First-principles data

Formula	Symmetry	System	Theory	Lowest optical phonon at the zone centre (negative if imaginary) [cm⁻¹]
ordered Ti0.5Zr0.5Se0.5Te1.5	P3m1, trigonal	fixed TiMoSeTe3 cell	rVV10	21.04